| Formula | Symmetry | System | Theory | Strain normal to the (001) plane [%] |
|---|---|---|---|---|
| HTT La2CuO4 | - | +3% biaxial strain in the (001) plane | DFT (PBE) | -2.447 |
| ZrSiS | P4/nmm | +1% biaxial strain in the (001) plane | DFT-LDA | -0.737 |
| Fe8Co7Ni | P4/mmm | -3% biaxial strain in the (001) plane | DFT (PBE) | 4.705 |
| delta′-Ti2N | I41/amd | -2% biaxial strain in the (001) plane | DFT (PBEsol) | 1.151 |